calcium chromium selenide Ca5CrSe6 (space group C2/m, No. 12); EV93; highest spin moment of any atom: 3.700 μ_B
BaFeSeO6 (space group C2, No. 5), parallel spins; optPBE-vdW; highest spin moment of any atom: 1.644 μ_B
Mn3B7O13Br (space group F-43c, No. 219), parallel spins; HSE; highest spin moment of any atom: 4.197 μ_B
MgMn2O3 (space group C2/m); r²SCAN; highest spin moment of any atom: 4.530 μ_B
Cs2MnF2Cl4 (space group I4/mmm, No. 139); HSE; highest spin moment of any atom: 3.107 μ_B
lanthanum gallium iron oxide La4Ga3FeO12 (space group P-1, No. 2); rMS-RPBEl; highest spin moment of any atom: 4.058 μ_B
HfVSnS6 (space group Cm); OFR2; highest spin moment of any atom: 1.071 μ_B
sodium manganese vanadium fluoride NaMnVF6 (space group P312, No. 149); EV93; highest spin moment of any atom: 4.589 μ_B
Fe-Sn-Al compound FeSnAl (space group I4mm, No. 107), in the FeGaAl lattice; HSE; highest spin moment of any atom: 1.364 μ_B
barium iron oxide BaFe4O7 (space group P63/m, No. 176); HSE12s (remark: not the ground state); highest spin moment of any atom: 4.306 μ_B
V3S4Se2 (space group P3m1, No. 156); HSE06+D3(BJ); highest spin moment of any atom: 1.107 μ_B
WNi7 (space group Fm-3m); LDA (remark: doubtful); highest spin moment of any atom: 0.000 μ_B
strontium copper molybdenum oxide Sr3CuMoO6 (space group C2/c, No. 15); GGA-PBEsol; highest spin moment of any atom: 0.734 μ_B
Fe-Pd compound Fe5Pd (space group P-3m1, No. 164); GGA-PBEsol; highest spin moment of any atom: 2.780 μ_B
BaFeS2O8 (space group P-3m1, No. 164), under uniaxial strain of -0.75% in the [0001] direction; GGA-PBEsol; highest spin moment of any atom: 3.491 μ_B; energy difference ΔE with respect to the unstrained lattice: 0.146 meV/atom; uniaxial tensile stress (negative in compression): -0.438 GPa
fergusonite DyNbO4; SCAN+rVV10; highest spin moment of any atom: 4.907 μ_B